Simulation summary

## SrCrO₂ (space group #123), +2% equibiaxial strain in (100), other strain components zero
SevenNet-l3i5 (machine-learned potential) results
energy relative to the unstrained cell: 8.306 meV/atom
mean in-plane stress, positive in tension: 4.447 GPa